Task: estimate the HSE03 result for Ge2As2Te5 (#164) (biaxially strained by +2.4% in the (0001) plane) (remark: doubtful: the step to a band edge, which was taken from another method's bands, may not hold here).
Answer: calculated band gap E_g 0.3 eV

Q: What does GGA-PBE give for VNbCSi (#160) (at the lattice parameters of TaNbCSi)?
A: The DOS within ~0.2 eV of E_F is 0.894 states/eV per atom and the average electron speed at the Fermi level is 3.386 10⁵ m/s.

Q: What does GGA-PBE give for gadolinium scandium oxide (#62) (biaxially strained by -1.5% in the (001) plane)?
A: The distance from Sc to its farthest first-shell neighbor is 2.114 Å and the perpendicular strain ε_⊥ along the (001) normal is 1.218 %.

Q: What does GGA-PBE give for Ta2ZrN3 (#189) (at the lattice parameters of Ta2NbN3)?
A: The mean NN distance is 2.135 Å and the mean Zr-site bond distance (CN = 3) is 2.125 Å.

Q: What does SevenNet-l3i5+D3(BJ) (machine-learned potential) give for MgCdSn2O6 (#146)?
A: The C44 is 47.64 GPa, the polycrystalline Poisson's ratio ν (Hill average) is 0.317, the polycrystalline longitudinal sound velocity is 5.850 km s⁻¹, the shear sound speed (polycrystalline) is 3.030 km s⁻¹ and the θ_D from elastic constants is 437.3 K.

Q: What does GGA-PBEsol give for CaFe2HfO6 (#155) (under an applied pressure of 1.5 GPa)?
A: The magnetization M is 0.6 μ_B/atom.

Q: What does DFT-LDA give for a sheet of BiSbTe3 (+3% biaxial strain in its plane)?
A: The calculated direct band gap is 0.929 eV.

Q: What does GGA-PBEsol give for Rb4HCl3 (#123) (remark: without LO-TO splitting)?
A: The top zone-centre optical mode is 536 1/cm.

Q: What does GGA-PBE give for ScLuAl2O6 (#164) (remark: doubtful: it includes the strain energy of another functional's geometry)?
A: The E_form is -3.3 eV atom⁻¹.

Q: What does TPSS give for ZrPCl (P-4m2) (at 2 GPa) (remark: doubtful)?
A: The orientationally averaged effective hole mass (harmonic average) is 0.760 m₀.

Task: estimate the SevenNet-0+D3(BJ) (machine-learned potential) result for In6AlPAs6 (#8) (biaxially strained by +1% in the (010) plane).
Answer: volume 27 A^3/atom

Q: What does GGA-PBE give for ordered Sn0.5Si0.5O2 (#5)?
A: The volume is 19 A^3/atom.

Q: What does DFT-LDA give for TiSn2S6 (#164) (biaxially strained by -1.2% in the (0001) plane)?
A: The electron effective mass m* is 0.77 m₀.

Q: What does DFT-LDA give for LiLu2Pt (#225) (+1.6% strain along the [001] axis, no transverse cell relaxation)?
A: The DOS within ~0.2 eV of E_F is 0.716 states/eV per atom and the average electron speed at the Fermi level is 3.148 10⁵ m/s.

Q: What does PET-OMAD-S (machine-learned potential) give for TiNbS3Se (P3m1) (remark: doubtful: it includes the strain energy of another functional's geometry)?
A: The E_form is -1.1 eV atom⁻¹.

Q: What does MACE-MPA-0 (machine-learned potential) give for RuCo2Si6 (#164) (uniaxial strain ∥ [0001]: +3%)?
A: The strain energy per atom is 5.154 meV atom⁻¹ and the longitudinal stress in uniaxial tension (+) or compression (−) is 4.058 GPa.